{"formula": "B interstitial at the (114)[1-10] symmetric tilt GB in C11b MoSi2", "case": "solute coverage of one atom per 0.81 nm²", "xc": "DFT (r2SCAN)", "remark": "not checked against measurements; the host has moments that may be an artifact; the fracture surfaces are metastable", "ΔE_FS, interstitial solute from bulk MoSi2 to the cleaved surface, solute not relocated after cleavage (negative if bound) [eV]": -1.81}